- MgMn3O7 in R-3: r²SCAN net magnetic moment 0.82 μB per atom
- GeSiO4 in I-4: optB88-vdW formation energy -2.15 eV per atom
- MoCTe in Cmc21: r²SCAN (remark: doubtful: it includes the strain energy of another functional's geometry) formation energy 0.50 eV per atom
- 21R-SiC, strained +6.75% in shear between [0001] and [1-100]: PBEsol mean distance to the nearest neighbour 1.870 Å, shortest distance from Si to its first shell of neighbours 1.867 Å, longest distance from Si to its first shell of neighbours 1.916 Å